First-principles data

## Al2Ga3InAsSb5 (space group P1, triclinic)
MACE-MPA-0 (machine-learned potential) results
speed of sound (longitudinal, polycrystalline): 4.053 km s⁻¹
polycrystalline transverse sound velocity: 2.210 km s⁻¹
elastic Debye temperature θ_D: 237.2 K

## zinc mercury selenide (ZnHgSe2) (space group Cm, monoclinic)
r²SCAN results
conduction-band effective mass: 0.05 m_0

## CaLaInGa intermetallic (space group F-43m, cubic), (110) surface plane, 8.0 Å thick film
HSE06 results
remark: doubtful: the cell's symmetry or starting geometry may have kept it from a lower structure
WF: 3.5 eV

## KBiSTe (space group R3m), (11-20) surface, 6.4 Å film
HSE12 results
calculated minimum direct band gap: 1.918 eV

## RbK2Bi intermetallic (space group P-6m2, hexagonal), (11-20) surface plane, 15.4 Å thick film
PET-MAD-S 1.6 (machine-learned potential) results
surface energy γ: 0.3 J/m2

## IrIn (space group C2/m), (100) surface, 12.0 Å film
HSE06 results
calculated band gap E_g: 0.0 eV

## BaMg2AuAg intermetallic (space group I4mm, tetragonal), (100) surface plane, 4.5 Å thick film
HSE06 results
remark: doubtful: it includes the strain energy of another functional's geometry
surface energy γ: 0.7 J/m2

## niobium nitride (NbN) (space group I41md, tetragonal), (110) surface plane, 5.1 Å thick film
LAK results
ionization potential (IP): 3.0 eV

## Zr3AlC2 MAX phase (space group P63/mmc), Pd substituting for Al, 1 in 6
HSE12 results
N(E) within ~0.4 eV of E_F: 0.235 states/eV per atom

## Sr2Pd (space group I4/mcm), (100) surface, 14.9 Å film
vdW-DF-cx results
remark: doubtful
N(E) within ~0.2 eV of E_F: 0.469 states/eV per atom

## BaPtGa2 (space group R-3m)
r²SCAN results
formation energy from the elements: -0.8 eV per atom

## Pd2Ni3 intermetallic (space group R-3m, rhombohedral), (10-11) surface plane, 9.0 Å thick film
PBEsol results
N(E) within ~0.2 eV of E_F: 1.675 states/eV per atom
spin polarisation near the Fermi level: -63.32 %
maximum spin magnetic moment on a single atom: 0.808 μB

## WNb4C2N3 (space group P-6m2, hexagonal)
HSE06 results
N(E) within ~0.4 eV of E_F: 0.264 states/eV per atom

## Ca3LaZn8 intermetallic (space group P3, trigonal), neutral calcium vacancy defect (next to 1 Ca, 3 La and 12 Zn), 36 atoms per supercell
r2SCAN+SOC results
N(E) within ~0.4 eV of E_F: 0.466 states/eV per atom

## potassium silver gold telluride (K2AgAuTe2) (space group P-6m2, hexagonal), (11-20) surface plane, 4.7 Å thick film
r²SCAN results
ionization potential (IP): 4.1 eV

## SrCaCr2O8 (space group I-4m2), (100) surface, 7.4 Å film
HSE06 results
ionization potential (IP): 8.4 eV